ZrB2 (P6/mmm), Cl migration by the interstitial mechanism, in the fastest direction, along [001] | PBEsol + harmonic transition-state theory on rescaled r²SCAN geometries and vibrations (remark: not checked against measurements; most of the impurity would be trapped at vacancies, so a measured diffusivity would be lower) | log₁₀ D (D in m²/s) at 100 °C: -19.7 | log₁₀ D (D in m²/s) at 400 °C: -13.7 | log₁₀ D (D in m²/s) at 800 °C: -10.9 | diffusion activation energy Q (from the slope of the Arrhenius plot at 400 °C): 1.00 eV | common logarithm of the diffusion frequency factor D₀ in m²/s at 400 °C: -6.2
a-InGaZnO (In:Ga:Zn = 2:3:1), O atom (bonded to 1 In and 2 Ga; 2.88 Å from the defect) at an O vacancy holding one H (charge -1; as H on metal; the missing O was bonded to 1 In, 1 Ga and 1 Zn; nearest metals In at 1.8 Å, Zn at 2.1 Å, Ga at 2.3 Å, In at 3.2 Å and In at 3.3 Å) | DFT-r2SCAN (remark: not checked against measurements; a learned potential made the glass; it may ionize in a larger cell; metals trap two of the electrons, and in HSE06 such forms are almost never as stable as charge +1; includes a lasting rearrangement of the glass; without the cell's charged background, about 0.2 eV higher per unit of positive charge; with the core hole its sign may differ) | ΔE_B(O 1s, initial state) with respect to the pristine-film O average: 0.15 eV | initial-state O 1s core-level shift (CLS) from the same atom's binding energy in the pristine structure: 0.11 eV
otherwise clean Si(001)-2×1, reaction CH3* + H* → CH4(g) (recombinative desorption) at facing atoms of two dimer rows (Si-CH3 and Ge-H), 2.36 nm² cell | r²SCAN+rVV10 (remark: a bare dimer is flat rather than buckled in some state) | zero-point-energy contribution to the activation barrier: -0.09 eV | zero-point energy correction to ΔE, products separated: 0.00 eV
β-Si3N4(0001) with 6.0 NH2 and 6.0 NH per nm², etch step (*N)2(*NH)SiF + HF(g) + H2O(g) → (*N)2SiF2···*NH2 + H2O(g) (HF adding across the Si-N back bond (to *NH), with H2O as the proton's relay), 1.50 nm² cell | ωB97M-V//r²SCAN+rVV10 with a CCSD(T) cluster correction (remark: not checked against measurements) | ΔE_co-ads of the two molecules prior to reaction (negative means binding): -1.20 eV | reaction energy from the separated reactants to the separated products: 0.28 eV | energy of reaction from the isolated reactants to the adsorbed products, without desorption: -0.27 eV | reaction energy of the product desorption step: 0.55 eV
gas-phase dissociative electron attachment e⁻ + CrO2H(NMe2) → CrO2(NMe2) + H⁻ | r²SCAN-D4//ωB97X-D3(BJ) (remark: not checked against measurements; the double hybrid and the other functionals disagree) | thermodynamic threshold (T = 0 K): 1.81 eV
MoSi2 (C11b), (114)[1-10] symmetric tilt GB, Co on Mo site, Γ = 1/0.81 atoms/nm² | DFT-PBEsol (remark: not checked against measurements; the fracture surfaces are metastable) | change in ideal work of separation per segregant atom, Rice-Wang thermodynamic model, segregant at its most favourable site on either fracture surface (negative if embrittling): -1.19 eV
a-InGaZnO (In:Ga:Zn = 3:2:1), O atom (bonded to 3 In and 1 Zn at 1.97 to 2.39 Å), quenched sample no. 8, free of defects | r²SCAN with semicore states (remark: such values missed their lab check; a learned potential made the glass; the sign means little, as η is near 1) | ¹⁷O C_Q: -2.00 MHz
substitutional P on the Ru sublattice at the Σ7 (321)/[-111] STGB in CsCl-type RuAl, Γ = 1/1.00 atoms/nm² | DFT-r2SCAN (remark: not checked against measurements) | segregation energy at the most stable site, relative to a substitutional site in bulk RuAl (negative = favorable segregation): -1.36 eV
bare zinc-blende ZnS(110), surface Zn atom (bonded to 3 S, and to Cl and Hf of the adsorbate; 0.5 Å below the adsorbate-free surface's top heavy atom) beside intact adsorbed HfCl4, 0.82 nm⁻² coverage | r²SCAN ΔSCF on r²SCAN+rVV10 geometries (remark: its lab check passed, but had no case like this; its calibration, in a metal, may not carry over) | Zn 2p3/2 binding energy (referenced to the vacuum level of the adsorbate-free surface, calibrated to one measured line): 1027.56 eV
alpha-quartz SiO2 (P3221), Al on Si's site next to interstitial H, net spin 1 μB at charge +1 and 0 μB at charge 0 | HISS | configuration coordinate displacement ΔQ for the +1/0 transition: 2.00 amu^½ Å | max. atomic displacement, +1/0: 0.17 Å
near-interfacial H_i defect in the a-Al2O3/single-layer MoS2 heterostructure, 0.1 Å into the monolayer MoS2 from interface 2, bonded to 1 O at charge +1, bonded to 1 Al at charge -1, Fermi level at the VBM of monolayer MoS2, against H2 molecules | HISS (remark: one site in one model; not checked against measurements) | defect formation energy E_f for q = -1: 3.71 eV
hexagonal La2O3 (P-3m1), Cu on La's site, net spin 1 μB at charge -1 and 0 μB at charge -2 | DFT-r2SCAN (remark: it has rearranged away from the named sites; such energies were too low in their lab check) | vertical emission energy for recombination of a conduction band electron with the defect in charge state -1: 0.56 eV | vertical optical ionization energy, electron to the conduction band, initial charge state -2: 3.82 eV